Calculated properties

Si2H7NS [Cc] | r2SCAN+rVV10 | enthalpy of formation: -0.2 eV per atom
Cu2CdSiSe4 [I-42m, no. 121] | SevenNet-0 (machine-learned potential) | enthalpy of formation: -0.4 eV per atom